Computed values

At the r2SCAN+rVV10 level, NaBaCu2Sb2 (No. 164) shows a density of 5.71 g/cm³, an energy above competing phases of 67 meV/atom, a cohesive energy of 3.38 eV/atom and a states at Fermi level of 0.37 per eV per atom. According to r2SCAN meta-GGA, AlReO4 (No. 12) has a density of 7.90 g/cm³, an energy above competing phases of 2 meV/atom and a cohesive energy of 6.13 eV/atom. According to r2SCAN meta-GGA, CsAsO3 (No. 64) has a density of 3.74 g/cm³, an energy above competing phases of 32 meV/atom and a cohesive energy of 4.06 eV/atom. At the r2SCAN meta-GGA level, Fe3GaGeTe3 (No. 164) shows a density of 6.22 g/cm³, an energy above competing phases of 33 meV/atom, a cohesive energy of 3.60 eV/atom and a states at Fermi level of 0.34 per eV per atom.